rev-vdW-DF2//r2SCAN+rVV10 predicts that the reaction ethanedithiol → C2H5S2* + H* (by S-H scission, on the surface's metal atoms; ethanedithiol = 1,2-ethanedithiol) on bare TiN(100) (1.16 nm² cell) (remark: not checked against measurements) has a reaction energy to the adsorbed products, relative to the separated reactants of -1.32 eV. DFT (r2SCAN) gives hafnium on a ruthenium site at an antiphase domain boundary lying on (110) in AlRu (No. 221) (shift vector 1/2[1-11], laterally offset from the ideal fault structure) a distance between hafnium and its closest atom, for Hf on the site nearest the fault plane of 2.679 angstrom, a shortest interatomic distance to Hf at a site far from the fault of 2.785 angstrom and a relaxation volume far from the fault of 9.8 Å³. DFT (r2SCAN) gives a Zn atom (bonded to 4 O; to 3 O without the defect; 2.71 Å from the defect) at interstitial H (charge -1; as a hydroxyl; nearest metals Zn at 2.6 Å, Zn at 2.7 Å, In at 2.7 Å, Ga at 3.1 Å and Ga at 3.3 Å) in InGaZnO$_{4}$ with an amorphous structure (remark: such values missed their lab check; a learned potential made the glass; metals trap two of the electrons, and in HSE06 such forms are almost never as stable as charge +1; includes a lasting rearrangement of the glass) a zinc-67 quadrupolar coupling C_Q of 35.3 MHz and an electric-field-gradient (EFG) asymmetry η of 0.27. r2SCAN+rVV10 predicts that HNMe2 adsorbed on Si(111), with one CH3 on each top Si atom (undissociated, 0.87 molecules/nm²) has a Bader net charge on the adsorbed molecule or its fragments of 0.01 e and a vacuum level shift upon adsorption of -0.33 eV. CCSD(T)//ωB97X-D3(BJ) gives the gas-phase dissociative ionization e⁻ + AlMe(OMe)2 → AlMe(OMe)⁺ + OCH3 + 2 e⁻ (remark: not checked against measurements) a thermodynamic energy threshold E$_{thr}$ at 0 K of 11.39 eV. r2SCAN+rVV10 gives Ta6 cluster on Al(111) (most stable flat-lying geometry) (remark: the program warned about an electronic state) a d$_{min}$(Ta-Ta) in the cluster of 2.56 angstrom, a minimum distance to surface Al atoms of 2.61 angstrom, a net spin magnetisation of the cluster by Hirshfeld partitioning of 0.4 μ_B and a cluster–support adhesion energy, E$_{adh}$ (gas-phase cluster fixed in the adsorbed geometry as reference, positive for binding) of 16.83 eV. PBEsol ΔSCF on r2SCAN geometries gives a Hf atom (bonded to 7 O at 2.04 to 2.38 Å; 2.1 Å from the defect's centre; 3.2 Å into the monoclinic HfO2(010) from the electrode's outer plane) at an O vacancy (2.1 Å into the monoclinic HfO2(010) from the electrode's outer plane) in a stack of TiN(001)/m-HfO$_{2}$(010)/TiN(001) (+7.5 O/nm²) (remark: atoms' shifts narrowly missed their lab check; one small model of the interface; includes a wider rearrangement of the stack; the shift's zero is unsure by a few tenths of an eV; the frozen core made Hf's shifts 21% too large in test molecules) a ΔE$_{B}$(Hf 4f) with respect to the mean E$_{B}$ 3 to 5.5 Å from the metal in monoclinic HfO$_{2}$(010) without the defect of 0.37 eV, an initial-state part of the Hf 4f XPS chemical shift, measured from the mean line position 3–5.5 Å away from the metal in (010)-oriented monoclinic HfO$_{2}$ with the defect absent of 0.46 eV and a Hf 4f final-state shift relative to the mean line of defect-free monoclinic HfO$_{2}$(010) between 3 and 5.5 Å from the metal of -0.09 eV. transition-state theory on r2SCAN+rVV10 gives one Ar atom in amorphous-phase Ta$_{2}$O$_{5}$ (at one supercell's bottleneck, ringed by 5 Ta and 5 O atoms and centred 1.35 Å from the nearest atom of the empty host, with a closest Ar–O contact of 2.48 Å) (remark: not checked against measurements; a learned potential made the glass; bonds of the glass change; uncertain by an order of magnitude or more; a real film may be far more permeable) a decadic logarithm of the gas permeability coefficient in mol·m⁻¹·s⁻¹·Pa⁻¹ for that cell at infinite dilution and 25 °C of -74.7, a decadic logarithm of the gas permeability coefficient in mol·m⁻¹·s⁻¹·Pa⁻¹ for that cell at infinite dilution and 200 °C of -52.4 and a decadic logarithm of the gas permeability coefficient in mol·m⁻¹·s⁻¹·Pa⁻¹ for that cell at infinite dilution and 400 °C of -41.2. HSE06 on r2SCAN+rVV10 geometries gives an unsupported 8-cation-layer (101) slab cleaved from ferroelectric o-HfO$_{2}$ (Pca21) (c-axis polarization, 1 HF added to each side of the slab, in-plane cell area 36 Å²) (remark: not checked against measurements; sensitive to the arrangement of H) a vacuum level (VL) offset of the +P face with respect to the −P face of -2.77 eV and an ionisation energy minus that of the adsorbate-free film (taken from the bulk valence band edge, mean of both sides) of 1.21 eV. harmonic transition-state theory on RPBE//rev-vdW-DF2 gives CH$_{2}$N* → CH$_{2}$* + N* on Mo(321) a log10(k$_{f}$/s⁻¹) at 200 °C of 6.7, a log10(k$_{f}$/s⁻¹) at 300 °C of 7.9, a log10(k$_{f}$/s⁻¹) at 400 °C of 8.7 and a base-10 logarithm of the per-site reverse rate constant in s⁻¹ at 300 °C and unit coverages of 3.3. CCSD(T)//ωB97X-D3(BJ) predicts that the gas-phase dissociative ionization e⁻ + Mo(CO)(CNMe) → Mo(CO)⁺ + CNMe + 2 e⁻ (CNMe: methyl isocyanide) (remark: not checked against measurements; some of this molecule's thresholds have a large triples correction; a ground state's spin is unsure) has a thermodynamic energy threshold E$_{thr}$ at 0 K of 8.08 eV. LAK on r2SCAN geometries predicts that an In atom (bonded to 4 O; 3.46 Å from the defect) at an O vacancy (charge +2; the missing O was bonded to 2 In and 1 Ga; nearest metals In at 2.1 Å, Ga at 2.4 Å, In at 2.8 Å, In at 3.1 Å and In at 3.5 Å) in a-InGaO (In:Ga = 3:1) (remark: such values missed their lab check, which had only other elements; a learned potential made the glass; includes a lasting rearrangement of the glass) has a ¹¹⁵In C_Q of -182 MHz.